PET-OMat-S (machine-learned potential) gives HfMoN2 in P-3m1, No. 164 (-4.5% biaxial strain in the (0001) plane, other dimensions held) an energy difference ΔE with respect to the unstrained lattice of 83.28 meV atom⁻¹ and an average in-plane stress (σxx + σyy)/2 (tensile > 0) of -30.37 GPa.

GGA-PBE predicts that CaTiO3 in Amm2, No. 38 has a min. optical phonon freq. at Γ (imag. as negative) of 28.97 cm-1, a one-third of the trace of the high-frequency dielectric tensor of 5.551 and a n∞ (orientational average) of 2.356. Measurements on CaTiO3 (Pnma) find an electronic permittivity of 6 (from n squared). Measurements on CaTiO3 (perovskite, Pnma) find a refractive index of 2.34 (mean index).

GGA-PBE gives SrCl2 in Pnnm, No. 58 (remark: doubtful: it includes the strain energy of another functional's geometry) a formation energy per atom of -2.52 eV atom⁻¹. Experimentally, SrCl2 (cubic, Fm-3m) has a formation enthalpy of -828.9 kJ/mol (298 K).

PBE0 predicts that ScYAlN3 in P3m1, No. 156 has a computed Eg of 1.99 eV.

PET-MAD-S 1.6 (machine-learned potential) gives NaLi2F3 in P2/m, No. 10 a GH of 39.50 GPa and a polycrystalline Young's modulus (Hill) of 98.07 GPa.

PET-OMat-S (machine-learned potential) predicts that RuCoNiSi6 in P3m1 (+2% uniaxial strain along [11-20]) has an energy difference ΔE with respect to the unstrained lattice of 1.691 meV atom⁻¹ and a uniaxial stress (tension positive) of 2.104 GPa.

GGA-PBE gives SmCuGa3 in I-4m2, No. 119 a formation energy per atom of -0.44 eV atom⁻¹.

r2SCAN+rVV10 predicts that ScGaAlN3 in Imm2 (on the lattice of ScInAlN3) has a computed Eg of 2.00 eV.